the gas-phase ion-pair formation e⁻ + Fe(CO)4(PH3) → Fe(CO)3(PH3)⁻ + CO⁺ + e⁻ by ωB97M-V//ωB97X-D3(BJ) (remark: not checked against measurements) → thermochemical threshold at 0 K 14.13 eV
cubic indium(III) phosphide (F-43m, #216), Y_In at the (111) CTB, rotational twin, charge state 0 by HSE06 on r2SCAN geometries (VASP) (remark: not checked against measurements) → ΔE_seg (site adjacent to the fault plane, nearest position, negative = segregation favored) -0.042 eV, minimum segregation energy among sites near the fault, negative if attractive -0.049 eV
diffusion of the pair of substitutional Al and a vacancy on Ti sites along the Σ5 (310)[001] symmetric tilt grain boundary in rock-salt TiN by RPBE (remark: not checked against measurements) → migration barrier Em, [001] direction 2.82 eV, migration barrier Em, [1-30] direction 2.46 eV, lowest-direction migration energy relative to bulk -1.02 eV, migration barrier in the easiest direction minus the bulk's, plus the segregation energy -1.20 eV
amorphous oxide of In and Ga in the atomic ratio 1:1, Ga atom (bonded to 5 O; to 4 O without the defect; 3.61 Å from the defect) at interstitial H (charge -1; as H on metal; nearest metals In at 1.7 Å, In at 2.0 Å, Ga at 3.2 Å, Ga at 3.5 Å and In at 3.5 Å) by r2SCAN (remark: such values missed their lab check; a learned potential made the glass; usually not the lowest form at this charge; includes a lasting rearrangement of the glass) → NQCC C_Q for Ga-71 -17.4 MHz, EFG asymmetry parameter η 0.70
orthorhombic In2RhBa (Cmcm, #63), geometry optimized at the r²SCAN level, axis convention a < c < b by LAK → ρ₀λ product along a (constant mean free path approximation) 15.9 ×10⁻¹⁶ Ω m², ρ₀λ product along b (constant mean free path approximation) 33.5 ×10⁻¹⁶ Ω m², c-axis ρ₀λ figure of merit in the constant-mean-free-path approximation 18.7 ×10⁻¹⁶ Ω m², ρ·λ (constant-MFP model, with ρ taken as 3/Tr σ) 20.5 ×10⁻¹⁶ Ω m²
layered hexagonal (held flat) Al0.67Sc0.33N with B on 16.7% of the cation sites, clamped to the wurtzite phase's (0001) plane at -3% biaxial strain, one quasi-random Al24Sc16B8N48 cell by PBEsol (remark: not checked against measurements) → cell length a 3.126 Å, unit-cell dimension along the c axis 4.970 Å
As-substituted 2H-MoSe2 (P63/mmc, 2.08% of Se replaced, N_As = 6.7×10²⁰ cm⁻³), bulk layered material, ordered neutral dopants, lattice constants fixed at pristine r2SCAN+rVV10 values, SOC neglected by HSE06 on r2SCAN+rVV10 geometries (remark: not checked against measurements; the sampled k-points may miss some valleys) → E_VBM − EF 0.305 eV, energy difference between the conduction band edge and the Fermi level (Ec − EF) 1.593 eV
triclinic ordered Hf0.5Zr0.5O2 (P-1, #2), titanium interstitial defect, chemically ordered alloy by G₀W₀@r2SCAN + r2SCAN relaxation energies (remark: a lower state may be missing; less sure for a partly filled d or f shell; an unsure finite-size correction; the host's gap may be too narrow; not converged with the cell's size; not checked against measurements) → transition level (4+/3+) above Ev 2.51 eV
a bilayer of α-In2Se3 (fourfold side up) on α-In2Se3 (fourfold side down) in AbBcA BaCcB stacking, at -2% biaxial strain, sites lettered from the bottom, anions in capitals by LDA (remark: not checked against measurements; a layer's own planes slip at some shifts, so it may keep its form only by symmetry) → E_VBM − E_vac (top side) -4.968 eV, E_CBM − E_vac (top side) -4.437 eV
wurtzite gallium(III) nitride (P6_3mc, #186), hydrogen interstitial defect complexed with a fluorine interstitial defect, charge +1, spin 1/2, about C1 symmetry, nucleus: Ga with 4 N at 1.89 to 1.94 Å, 1.89 Å from the atom with the most spin by DD-PBE0 on HSE06 geometries (remark: a lower, rearranged state exists) → e²qQ/h for ⁶⁹Ga 28.2 MHz, spin-up minus spin-down electron count in the atom's Voronoi cell -0.006 electrons
α-cristobalite SiO2(101) with 4.9 single silanols per nm², Y atom (in Cl3H2HfO2Y; bonded to 2 O, and to 4 O of the surface) of the adsorbed product of the step Y-O-H* + HfCl4 → Y-O-HfCl3* + HCl (earlier: YCp3 binds at O-H and loses Cp as CpH, then H2O replaces the grafted group's Cp with OH, releasing CpH (twice)), coverage 0.61 per nm² by r2SCAN on r2SCAN+rVV10 geometries (remark: one OH had gained or lost an atom beforehand, which the equation doesn't show; the product may have lower forms) → ground-state QTAIM charge of Y 2.29 e, final-state Bader charge of Y, including the core-hole charge 2.64 e, number of electrons gained by the adsorbate on core-hole formation from Bader analysis, which overestimates the charge transfer 0.40
amorphous InGaZnO4 of low density (4.75 g/cm³), H atom (neighbours In at 2.18 Å (which has 5 O); nearest O at 2.67 and 2.68 Å; H at 0.884 Å) at an O vacancy holding two H (charge +1; as H2; the missing O was bonded to 2 In, 1 Ga and 1 Zn; nearest metals Zn at 2.2 Å, Ga at 2.3 Å, In at 2.6 Å, In at 2.6 Å and Ga at 3.2 Å) by r2SCAN (remark: not checked against measurements; a learned potential made the glass; this form is never the stable one in HSE06) → A_iso(¹H) 261 MHz, ¹H hyperfine coupling tensor principal component (smallest in magnitude) 255 MHz, ¹H HFCC (intermediate-magnitude principal component) 258 MHz, largest-magnitude eigenvalue of the ¹H hyperfine matrix 271 MHz
single Cu adatom at an A-type step on Cu(111) with Si in every other edge site by PBEsol (remark: the same calculation in r2SCAN+rVV10 missed its lab check on metal adatoms; the added element's arrangement is assumed) → energy change on adsorbing a free atom at the step's foot (negative if bound) -3.834 eV
C (Fd-3m), interstitial C next to interstitial H, charge 0, spin 1/2, about Cs symmetry, nucleus: C with 4 C at 1.41 to 1.58 Å, 1.41 Å from the atom with the most spin by PBEsol on HSE06 geometries → isotropic ¹³C hyperfine coupling constant -18.7 MHz, dipolar ¹³C hyperfine coupling constant T (A∥ = a_iso + 2T) -1.59 MHz, spin-up minus spin-down electron count in the atom's Voronoi cell 0.007 electrons
gaseous HfS2, name: hafnium disulfide by binary-encounter-Bethe (BEB) theory on Hartree-Fock orbitals with an ωB97M-V threshold (remark: not checked against measurements; Hartree-Fock's electronic state may differ from DFT's) → total ionisation cross section σ_ion for 70 eV electrons 13.6 Å², total ionisation cross section σ_ion for 100 eV electrons 12.5 Å², total ionisation cross section σ_ion for 200 eV electrons 9.13 Å², total ionisation cross section σ_ion for 500 eV electrons 5.06 Å², total ionisation cross section σ_ion for 1000 eV electrons 3.00 Å²
amorphous mixed oxide of indium, gallium and zinc in the atomic proportions 1:1:2, O atom (neighbours Zn at 1.83 Å (which has 3 O), Ga at 1.85 Å (4 O), Zn at 1.95 Å (5 O); 3.45 Å from the defect) at an O vacancy holding one H (charge -1; as H on metal; the missing O was bonded to 1 Ga and 2 Zn; nearest metals Ga at 1.8 Å, Zn at 2.0 Å, Zn at 2.6 Å, Zn at 3.2 Å and Zn at 3.7 Å) by r2SCAN (remark: not checked against measurements; a learned potential made the glass; it may ionize in a larger cell; metals trap two of the electrons, and in HSE06 such forms are almost never as stable as charge +1; includes a lasting rearrangement of the glass; without the cell's charged background, about 0.2 eV higher per unit of positive charge; with the core hole its sign may differ) → ΔEB(O 1s, initial state) with respect to the pristine-film O average -0.11 eV, initial-state O 1s core-level binding energy shift relative to the same atom in the defect-free structure 0.48 eV